crystal & space group & functional & result \\
\hline
Pd8Sn2P & C2/m & r²SCAN & imaginary part of the dielectric constant due to interband transitions at 3 eV 9.6; imaginary part of the dielectric constant due to interband transitions at 5 eV 6.7 \\
La₃AgZn₃ & #44 & r²SCAN & Fermi-level DOS projected onto La 5d orbitals (per eV per La atom) 1.38; Fermi-level DOS projected onto La 4f orbitals (per eV per La atom) 0.15; Fermi-level DOS projected onto Ag 4d orbitals (per eV per Ag atom) 0.052; Fermi-level DOS projected onto Zn 3d orbitals (per eV per Zn atom) 0.012 \\
Pd₃PtGe & #12 & r²SCAN & average imaginary part of the interband relative permittivity (800–2500 nm) 46 \\
Ba₃Ag₃Zn₈ & #71 & r²SCAN & imaginary part of the dielectric constant due to interband transitions at 0.5 eV 68; imaginary part of the dielectric constant due to interband transitions at 0.75 eV 36; imaginary part of the dielectric constant due to interband transitions at 1 eV 26; imaginary part of the dielectric constant due to interband transitions at 1.25 eV 24; imaginary part of the dielectric constant due to interband transitions at 1.5 eV 20; imaginary part of the dielectric constant due to interband transitions at 2 eV 14 \\